First-principles data

| compound | symmetry | case | method | remark | Bader charge of the Ni atom (defect charge +1) [e] | Bader charge of the Ni atom (defect charge 0) [e] |
|---|---|---|---|---|---|---|
| ordered In₀.₅Al₀.₅P | No. 115 | nickel substitutional on indium (NiIn) | r²SCAN | this charge state isn't settled | 0.40 | 0.48 |